Calculated properties

beta-Ga2O3 (C2/m), Sr on Ga's site, charge +2, spin 3/2, on the Ga site with 6 O at a mean 2.00 Å, about Cs symmetry
functional: PBEsol on HSE06 geometries
remark: a lower, rearranged state exists; a state with opposed spins is lower; the ground state is unsure
spin population summed over all Ga atoms: -0.03 electrons
spin population summed over all O atoms: 3.01 electrons
spin population summed over all Sr atoms: 0.02 electrons

wurtzite GaN (P63mc), Mg on Ga's site next to Zn on Ga's site, charge 0, spin 1, about Cs symmetry
functional: PBEsol on HSE06 geometries
remark: probably depends on the cell's size; not a gapped ground state in this method
spin population summed over all Ga atoms: 0.01 electrons
spin population summed over all Mg atoms: 0.01 electrons
spin population summed over all N atoms: 1.92 electrons
spin population summed over all Zn atoms: 0.06 electrons